First-principles data

MACE-MPA-0+D3(BJ) (machine-learned potential) gives NaLiNb₂O₆ in R3 a volume per atom of 11.6 A^3/atom.
vdW-DF-cx gives a 2D sheet of GaSe (two monolayers stacked with a 180° twist, selenium above gallium) an ionization potential of 5.46 eV.